First-principles data

At the DD-RSH-CAM level, interstitial N in MgZn3Se4 [P-43m] (an ordered alloy) (remark: a lower state may be missing; this method missed its lab check on levels) shows a ZPL for capture of a valence-band hole (initial charge state -1) of 2.28 eV, a relaxation energy E_rel (hole capture, initial charge -1) of 1.09 eV, an average phonon energy for hole capture in charge state -1 of 31 meV, a classical barrier for nonradiative hole capture in charge state -1 of 0.32 eV, an emission peak energy for radiative hole capture in charge state -1 of 1.18 eV and a PL FWHM (300 K, hole capture, initial charge -1) of 0.59 eV.

According to r2SCAN with HSE06 band edges, Rh on Zr's site in Pb2ZrTiO6 [R3m] has a ZPL for capture of a valence-band hole (initial charge state -5) of 2.65 eV, a relaxation energy E_rel (hole capture, initial charge -5) of 0.63 eV, an average phonon energy for hole capture in charge state -5 of 39 meV, a lower bound on the HR factor for hole capture at charge -5 of 16.2, a classical barrier for nonradiative hole capture in charge state -5 of 1.64 eV and a PL FWHM (300 K, hole capture, initial charge -5) of 0.46 eV.

At the r2SCAN with HSE06 band edges level, P-site Br (BrP) in ordered In0.25Al0.75P [P-43m] (an ordered alloy) shows a ZPL for capture of a valence-band hole (initial charge state 0) of 1.95 eV, a relaxation energy E_rel (hole capture, initial charge 0) of 1.24 eV, an average phonon energy for hole capture in charge state 0 of 18 meV, a lower bound on the HR factor for hole capture at charge 0 of 68.0, a classical barrier for nonradiative hole capture in charge state 0 of 0.10 eV and a PL FWHM (300 K, hole capture, initial charge 0) of 0.61 eV.

At the r2SCAN with HSE06 band edges level, Si-site Cr (CrSi) in silicon carbodiimide nitride (Si2CN4) [Aea2] (remark: this method missed its lab check on levels) shows a ZPL for capture of a valence-band hole (initial charge state -1) of 2.97 eV, a relaxation energy E_rel (hole capture, initial charge -1) of 0.98 eV, an average phonon energy for hole capture in charge state -1 of 94 meV, a classical barrier for nonradiative hole capture in charge state -1 of 1.01 eV and a PL FWHM (300 K, hole capture, initial charge -1) of 0.73 eV.

According to HSE, interstitial Pt in ZnTe [F-43m] (remark: a lower state may be missing; this method missed its lab check on levels) has a 0–0 transition energy for electron capture starting from charge state +1 of 2.11 eV, a Franck–Condon shift for electron capture at charge +1 of 0.16 eV, an average phonon energy for electron capture in charge state +1 of 19 meV, a Huang–Rhys factor S (lower bound, electron capture, q = +1) of 8.4, a classical activation energy for non-radiative electron capture by a centre of charge +1 of 5.80 eV and a peak photon energy emitted if electron capture by the +1 charge state is radiative of 1.95 eV.

According to HSE, Te-site vanadium in α-tellurium(IV) oxide [P41212] (remark: this method missed its lab check on levels) has a ZPL for capture of a valence-band hole (initial charge state -1) of 2.31 eV, a relaxation energy E_rel (hole capture, initial charge -1) of 1.28 eV, an average phonon energy for hole capture in charge state -1 of 76 meV, a lower bound on the HR factor for hole capture at charge -1 of 16.9, a classical barrier for nonradiative hole capture in charge state -1 of 0.20 eV and an emission peak energy for radiative hole capture in charge state -1 of 1.02 eV.

According to r2SCAN with HSE06 band edges, Bi on Nb's site in ferroelectric LiNbO3 [R3c] has a ZPL for capture of a valence-band hole (initial charge state -2) of 2.68 eV, a relaxation energy E_rel (hole capture, initial charge -2) of 0.75 eV, an average phonon energy for hole capture in charge state -2 of 79 meV, a lower bound on the HR factor for hole capture at charge -2 of 9.5, a classical barrier for nonradiative hole capture in charge state -2 of 1.24 eV and a PL FWHM (300 K, hole capture, initial charge -2) of 0.60 eV.

According to HSE, Bi on Al's site in Al7BN8 [Cm] (an ordered alloy, on the 4b site with 4 N neighbours at a mean 1.88 Å) has a 0–0 transition energy for electron capture starting from charge state +1 of 3.05 eV, a Franck–Condon shift for electron capture at charge +1 of 0.79 eV, an average phonon energy for electron capture in charge state +1 of 90 meV, a Huang–Rhys factor S (lower bound, electron capture, q = +1) of 8.8, a classical activation energy for non-radiative electron capture by a centre of charge +1 of 1.60 eV and a peak photon energy emitted if electron capture by the +1 charge state is radiative of 2.26 eV.